With r2SCAN ΔSCF on HSE06 geometries, we obtain for a Si atom (bonded to 3 C at 1.90 to 1.96 Å and 1 Si at 2.49 Å; 1.9 Å from the defect's centre; 6.4 Å into the 4H-SiC from the interface at the C face (000-1) of 4H-SiC) at a C vacancy (charge -2; 6.4 Å into the 4H-SiC from the interface at the Si face (0001) of 4H-SiC) in a stack of SiO2 on the polar faces of 4H-SiC (remark: atoms' shifts narrowly missed their lab check; one small model of the interface; the frozen core made Si's shifts 12% too large in test molecules) a core-level Si 2p binding-energy shift (relative to the mean line inside the 4H-SiC without the defect) of -1.76 eV.

Calculations on a Si atom (bonded to 1 H at 1.46 Å and 3 O at 1.60 to 1.64 Å; bonded to the added H; 1.8 Å into the amorphous SiO2 from the interface) at interstitial H (charge -1; 3.1 Å into the amorphous SiO2 from the interface) in a stack of HfO2 (monoclinic, (001) orientation) on SiO2 (amorphous) with r2SCAN ΔSCF on HSE06 geometries (remark: atoms' shifts narrowly missed their lab check; one small model of the interface; the frozen core made Si's shifts 12% too large in test molecules) yield a core-level Si 2p binding-energy shift (relative to the same atom without the defect) of -0.43 eV.

With HSE06 ΔSCF, we obtain for a Si atom (bonded to 3 Si at 2.32 to 2.36 Å and 1 Ge at 2.39 Å; 3.9 Å from the defect's centre; 6.3 Å into the Si0.75Ge0.25 from the interface) at a Ge vacancy (charge -1; spin moment 1 μB; 6.3 Å into the Si0.75Ge0.25 from the interface) in a stack of film of SiO2 on (001) Si0.75Ge0.25 fully strained to Si (remark: atoms' shifts narrowly missed their lab check; one small model of the interface; the alloy is an ordered stand-in; the mean of any spin-split line; the frozen core made Si's shifts 12% too large in test molecules) a core-level Si 2p binding-energy shift (relative to the mean line inside the Si0.75Ge0.25 without the defect) of -0.61 eV.

With HSE06 ΔSCF, we obtain for a Si atom (bonded to 4 O at 1.61 to 1.63 Å; 3.4 Å from the defect's centre; 1.7 Å into the amorphous SiO2 from the interface) at interstitial H (charge -1; 2.4 Å into the amorphous SiO2 from the interface) in a stack of SiO2/Si(111) interface (remark: atoms' shifts narrowly missed their lab check; one small model of the interface; a bond of the stack has broken; the frozen core made Si's shifts 12% too large in test molecules) a core-level Si 2p binding-energy shift (relative to the same atom without the defect) of -0.31 eV.